{"compound": "bromine adatom layer on the TiN(100) surface exposing both nitrogen and titanium", "system": "A = 1.07 nm²", "method": "RPBE//rev-vdW-DF2", "remark": "not checked against measurements", "adsorbate formation energy averaged over the layer, 7.5 nm⁻², with the chemical potential set by Br2(g) [eV]": -1.29, "adsorbate formation energy averaged over the layer, 8.4 nm⁻², with the chemical potential set by Br2(g) [eV]": -1.15, "adsorbate formation energy averaged over the layer, 9.3 nm⁻², with the chemical potential set by Br2(g) [eV]": -0.93, "adsorbate formation energy averaged over the layer, 11.2 nm⁻², with the chemical potential set by Br2(g) [eV]": -0.59}
{"compound": "atomic O adlayer on Ni(111)", "system": "A = 0.85 nm²", "method": "r2SCAN+rVV10//rev-vdW-DF2", "remark": "not checked against measurements", "adsorbate formation energy averaged over the layer, 16.5 nm⁻², with the chemical potential set by O2(g) [eV]": -1.53}